Compound; Case; Theory; Remark; E_ads (negative for stable adsorption) [eV]
acetylacetone (enol) adsorbed on bare α-quartz SiO2(0001), closed by siloxane bridges; coverage 0.70 per nm², intact; ωB97M-V//r2SCAN+rVV10; not checked against measurements; -0.56
N,N'-diisopropylacetamidine adsorbed on hydroxylated α-Al2O3(0001), with 15.3 bridging OH per nm²; molecular adsorption, coverage 0.73 nm⁻²; rev-vdW-DF2//r2SCAN+rVV10; not checked against measurements; -0.79
aniline adsorbed on Si(111), with one H on each top Si atom; molecular adsorption, coverage 0.87 nm⁻²; RPA@PBEsol//r2SCAN+rVV10; not checked against measurements; -0.32
aniline adsorbed on fluorinated monoclinic HfO2(-111), with 18.3 F per nm²; molecular adsorption, coverage 0.76 nm⁻²; RPA+rSE@PBEsol//r2SCAN+rVV10; "not checked against measurements; the surface is metastable, as it has a lower form; a bond of the surface opens"; -1.47